{"formula": "NbCa2Li3O6", "sg": "C2/m", "xc": "r2SCAN + spin-orbit coupling", "valence spin splitting [meV]": 0.00, "valence spin splitting coefficient α [eV Å]": 0.00, "conduction spin splitting [meV]": 0.00, "conduction spin splitting coefficient α [eV Å]": 0.00}